First-principles data

Task: estimate the optB88-vdW//r2SCAN+rVV10 result for the reaction HfCl4 → HfCl4* (between the inhibitors) at a full inhibitor layer of trimethoxy(propyl)silane (bound by Si(nPr)(OMe)3 + H* → SiC5H13O2* + CH4O; 2.0 per nm²) on amorphous TiO2 surface bearing 4.1 OH groups per nm² (1.46 nm² cell) (remark: not checked against measurements; one patch of a glass that a learned potential made).
Answer: reaction energy (from the separated reactants to the adsorbed products) -1.87 eV

Task: estimate the RPBE//rev-vdW-DF2 result for CF2C(O)CC(CF3)O* → CF3C(O)CC(CF)O* + F* on Cu(111) (remark: not checked against measurements).
Answer: reaction energy (each species adsorbed separately) 0.19 eV

Q: What does rev-vdW-DF2 give for the Langmuir–Hinshelwood step CuI(ad) + Al(CH3CH(CH2)CH3)3(ad) → Cu(ad) + Al(CH3CH(CH2)CH3)3I(ad) on Al-terminated θ-CuAl2(001) (remark: this method puts whole depositions too far uphill; the surface itself rearranges)?
A: The reaction energy (each species adsorbed separately) is 0.27 eV.

Task: estimate the RPBE//r2SCAN+rVV10 result for the etch step (*Si)SiF3 + F(g) → *Si• + SiF4(g) (F• breaking the last Si-Si back bond; once the site has reacted with 2 F2; Ge in place of one of the site's Si neighbours) on (2×1)-reconstructed Si(100) carrying one F on every dimer atom (1.18 nm² cell) (remark: not checked against measurements).
Answer: reaction energy (from the separated reactants to the separated products) -5.01 eV

Task: estimate the r2SCAN+rVV10//rev-vdW-DF2 result for the reaction Al(CH3)3* + WCl6* → Al(CH3)3Cl* + WCl5* on W(110) (remark: this method puts whole depositions too far uphill; a bond is so stretched that an adsorbate may be little more than its pieces).
Answer: reaction energy (each species adsorbed separately) -4.11 eV

Task: estimate the rev-vdW-DF2//r2SCAN+rVV10 result for the reaction RuO4 → RuO3* + O* at a full inhibitor layer of butyl(dimethylamino)dimethylsilane (bound by SiMe2(nBu)(NMe2) → SiC8H20N* + ½ H2; 1.9 per nm²) on Ru(0001) (clean surface) (1.57 nm² cell) (remark: not checked against measurements; the inhibitors move aside, over an unknown barrier).
Answer: reaction energy (from the separated reactants to the adsorbed products) -4.21 eV

Task: estimate the RPBE//rev-vdW-DF2 result for the dissociation of adsorbed N2 into 2 N adatoms on Mo(110) with NH preadsorbed at 7.1 nm⁻² (1.12 nm² cell) (remark: not checked against measurements; the layer has a lower arrangement that the search missed; the search may have missed a lower arrangement of the layer).
Answer: reaction energy (each species adsorbed separately) -1.93 eV

Task: estimate the RPBE//r2SCAN+rVV10 result for the reaction N-H* + Si2Cl6 → N-SiCl3* + SiHCl3 (first ligand exchange; SiCl3 = trichlorosilyl) on β-Si3N4(0001) with 6.0 NH2 and 6.0 NH per nm² (1.50 nm² cell) (remark: not checked against measurements).
Answer: reaction energy (from the separated reactants to the separated products) -0.54 eV, reaction energy (from the separated reactants to the adsorbed products, before desorption) -0.01 eV and desorption energy of the gaseous product -0.53 eV

Task: estimate the r2SCAN+rVV10//rev-vdW-DF2 result for the reaction SiBrI* → SiBr* + I* on Si-terminated tetragonal WSi2(112) (remark: not checked against measurements).
Answer: reaction energy (each species adsorbed separately) -0.34 eV

Task: estimate the RPBE//r2SCAN+rVV10 result for the reaction MoF6 → MoF5* + F* (dissociative adsorption) on clean (0001) surface of the α polymorph of Al2O3 (1.37 nm² cell) (remark: not checked against measurements; other bonds change too).
Answer: reaction energy (from the separated reactants to the product) -2.92 eV

Task: estimate the RPBE//rev-vdW-DF2 result for the reaction Ta((CH3)3CN)(N(CH3)2)2* → Ta((CH3)3CN)(N(CH3)2)* + N(CH3)2* on Si-terminated TaSi2(10-12) (remark: this method puts whole depositions too far uphill).
Answer: reaction energy (each species adsorbed separately) -0.78 eV

Task: estimate the optB88-vdW//rev-vdW-DF2 result for the reaction Ir(CH2CHCH2)(CO)* → Ir(CH2CHCH2)* + CO* on Ir(111) (remark: this method puts whole depositions too far uphill).
Answer: reaction energy (each species adsorbed separately) -0.18 eV